Computed values

With r²SCAN molecular dynamics, we obtain for the recoil ejection of AlF from the surface of clean Al(100) + 0.8 F/nm² (collective kick of the AlF unit (shared ligands in) along the surface normal, outward, 8 Al–Al and 1 F–Al bonds to the surface, Al at −1.16 Å relative to the highest atom, 1.27 nm² cell, 0 K, one 3.124 eV trajectory) an E_k of AlF normal to the surface (t = 15.23 fs) of 2.62 eV, an E_k of AlF normal to the surface (t = 30.71 fs) of 2.10 eV, an E_k of AlF normal to the surface (t = 48.32 fs) of 1.74 eV, an E_k of AlF normal to the surface (t = 68.95 fs) of 1.32 eV, an E_k of AlF normal to the surface (t = 90.76 fs) of 0.92 eV and an E_k of AlF normal to the surface (t = 121.82 fs) of 0.51 eV.